Formula & Symmetry & Method & Remark & Energy relative to the composition-weighted average of SnGe$_{3}$S$_{2}$Se$_{2}$ and SnGe$_{3}$S$_{2}$Te$_{2}$ in their R3m forms [meV atom⁻¹] \\
\hline
monoclinic Ge$_{3}$S$_{2}$SeSnTe & Cm & hybrid DFT (HSE06) & doubtful: it includes the strain energy of another functional's geometry & 2.563 \\
monoclinic Ge$_{6}$S$_{4}$SeSn$_{2}$Te$_{3}$ & Cm & DFT (r2SCAN) & doubtful: it includes the strain energy of another functional's geometry & 1.162 \\